First-principles data

Q: What does r²SCAN+D3(BJ) give for HgBr2 [Cmc2_1]?
A: The largest normal-mode wavenumber at the simulation cell's Brillouin-zone center is 239.8 cm-1.

Q: What does MACE-MPA-0 (machine-learned potential) give for La4Au2Zn5Ag [Fmm2]?
A: The largest normal-mode wavenumber at the simulation cell's Brillouin-zone center is 133.6 cm-1.

Task: estimate the SevenNet-0+D3(BJ) (machine-learned potential) result for TeO2 [Pmc2_1].
Answer: largest normal-mode wavenumber at the simulation cell's Brillouin-zone center 715.6 cm-1

Q: What does hybrid DFT (HSE06) give for Ru3As10P2 [P-1]?
A: The largest normal-mode wavenumber at the simulation cell's Brillouin-zone center is 409.3 cm-1 and the ΔE_mix vs. P-1 RuP4 and P-1 RuAs4 is 23.75 meV per atom.

Q: What does DFT (r2SCAN) give for In2Ga2PSbAsN [Pm]?
A: The largest normal-mode wavenumber at the simulation cell's Brillouin-zone center is 495.5 cm-1 and the ΔE_mix vs. Pm In2Ga2PSbAs2 and Pm In2Ga2PSbN2 is 42.08 meV per atom.

Task: estimate the r²SCAN+D3(BJ)-ATM result for ZrTi3N4O2 [Amm2].
Answer: largest normal-mode wavenumber at the simulation cell's Brillouin-zone center 892.7 cm-1 and ΔE_mix vs. I4/mmm Zr2N2O and I4/mmm Ti2N2O 24.88 meV per atom

Q: What does hybrid DFT (HSE06) give for Sc2Cu2S2TeSe [Cm]?
A: The largest normal-mode wavenumber at the simulation cell's Brillouin-zone center is 318.3 cm-1 and the ΔE_mix vs. C2/m ScCuSSe and C2/m ScCuSTe is 11.11 meV per atom.

Task: estimate the SevenNet-l3i5 (machine-learned potential) result for AlO [I4/mmm].
Answer: largest normal-mode wavenumber at the simulation cell's Brillouin-zone center 628.4 cm-1